Simulation summary

compound  system  method  remark  molecular E<sub>ads</sub>, negative for exothermic adsorption [eV]
methylated amorphous SiO2 (a model of SiOCH), with 2.8 Si-CH3 and 1.4 OH per nm²  RuO4 adsorbed on a full inhibitor layer of pivalic acid (bound by tBuCOOH + OH* → C5H9O2* + H2O; 0.7 per nm²), 1.45 nm² cell  rev-vdW-DF2//r²SCAN+rVV10  not checked against measurements; one patch of a glass that a learned potential made; the slab may have a lower form  -0.46
amorphous Si3N4 with 4.3 NH2 and 4.3 NH per nm²  benzotriazole adsorbed, 1.16 nm² cell  rev-vdW-DF2//r²SCAN+rVV10  not checked against measurements; one patch of a glass that a learned potential made; the slab has a lower form  -1.03
clean ruthenium (0001) surface  bis(ethylcyclopentadienyl)ruthenium adsorbed on a full inhibitor layer of iodoethane (bound by EtI → C2H4* + I* + ½ H2; 2.5 per nm²), 1.57 nm² cell  rev-vdW-DF2//r²SCAN+rVV10  not checked against measurements  -0.80
clean tungsten (110) surface  WCl5 adsorbed on a full inhibitor layer of butanethiol (bound by BuSH → C4H9* + S* + ½ H2; 2.7 per nm²), 1.48 nm² cell  rev-vdW-DF2//r²SCAN+rVV10  not checked against measurements; it binds more strongly between the inhibitors; the adsorbed precursor is ionized, so this holds only at about one per cell  -1.29
clean copper (100) surface  HfCl4 adsorbed on a full inhibitor layer of (dimethylamino)trimethylsilane (bound by SiMe3(NMe2) → SiC5H14N* + ½ H2; 2.0 per nm²), 1.01 nm² cell  optB88-vdW//r²SCAN+rVV10  not checked against measurements; it binds more strongly between the inhibitors  -0.99
TiN (100), bare  diethyl disulfide adsorbed, 1.16 nm² cell  r²SCAN+rVV10  not checked against measurements  -1.08
amorphous Al2O3 with 7.2 OH per nm²  MoO2Cl2 adsorbed on a full inhibitor layer of tris(dimethylamino)(methyl)silane (bound by SiMe(NMe2)3 + H* → SiC5H15N2* + C2H7N; 1.8 per nm²), 1.11 nm² cell  r²SCAN+rVV10  not checked against measurements; one patch of a glass that a learned potential made; the slab has a lower form  -1.28
bare Mo(110)  MoO2Cl2 adsorbed on a full inhibitor layer of butanoic acid (bound by nPrCOOH → C4H7O* + O* + ½ H2; 3.9 per nm²), less one molecule per cell,, 1.54 nm² cell  optB88-vdW//r²SCAN+rVV10  not checked against measurements  -2.53